At the DFT-PBEsol level, Bi substituting for Te (site 5 of 5) in In3GaGeTe5 (space group C2) (1 in 15) shows a DOS near E_F (about ±0.4 eV) of 0.386 states/eV per atom.

At the DFT-PBE level, W(Hf) in HfTa2C3 (space group P-3m1) (1 of 4 replaced) shows a ΔE_sub of 2.5 eV.

At the DFT-PBE level, HfTi2N3 (space group I4/mmm) shows a heat of formation of -1.7 eV/atom.

At the DFT (r2SCAN) level, the MoFe2B4(001) surface (space group Immm) (thickness t = 6.3 Å) shows a DOS near E_F (about ±0.2 eV) of 0.328 states/eV per atom, an electron spin polarization in an energy window around E_F of -29.82 % and a maximum atom-resolved spin moment of 2.130 Bohr magnetons.

At the DFT-PBE level, Vac(Si)^{0} (site 1 of 2) in ordered Hf0.5Zr0.5SiO4 (space group I-4m2) (supercell of 36 atoms) shows an average nearest-neighbor outward relaxation at the defect site of 0.071 Å and a maximum host-atom displacement of 0.097 Å.

According to DFT (r2SCAN), TiMo3Ge8 (space group Pm) has a DOS near E_F (about ±0.4 eV) of 0.341 states/eV per atom.

At the hybrid DFT (HSE06) level, a two-dimensional structure of Sc3Sb3SeS2Te6 (remark: doubtful: it includes the strain energy of another functional's geometry) shows a ΔE_mix vs. isostructural 2D ScSbSeTe2 and 2D ScSbSTe2 of 1.108 meV per atom.

At the DFT-PBEsol level, AlGa3As3P (space group R3m) shows a volume of 22 Å³/atom.

According to DFT (r2SCAN), the C54 titanium digermanide(001) surface (thickness t = 10.9 Å) has a specific surface energy of 1.7 J/m2.

At the DFT-PBE level, the zinc silicon nitride(11-20) surface (space group R3m) (thickness t = 6.2 Å) shows a theoretical lowest direct band-gap energy E_dir of 1.448 eV.

According to r2SCAN+D4, ordered HgS0.5Te0.5 (space group R3m) has a DOS near E_F (about ±0.2 eV) of 0.063 states/eV per atom.

At the DFT (LDA) level, N substituting for O in Al6O (space group R-3m) (1 in 4) (remark: doubtful) shows a net μ_spin per cell of 0.001 Bohr magnetons and a maximum atom-resolved spin moment of 0.000 Bohr magnetons.